atomic Cl adsorbed on amorphous SiO2 with 4.1 F per nm² (θ = 0.69 nm⁻²) was studied in RPBE-D3//r2SCAN+rVV10 (remark: not checked against measurements; one small patch, and a learned potential made the glass; the surface is metastable, as it has a lower form), where its binding energy to the surface (negative if bound) equals -0.32 eV and its adsorption energy using one-half the total energy of free Cl2 as the zero equals 0.98 eV.